a single W adatom on Zr(0001)
functional: PBEsol
remark: functionals disagree on its spin
nearest-neighbour distance to Zr at the preferred adsorption site: 2.54 Å
zad − z_top(clean) at the lowest-energy site: 1.63 Å
adatom spin moment magnitude (Hirshfeld) at the preferred adsorption site: 0.00 μ_B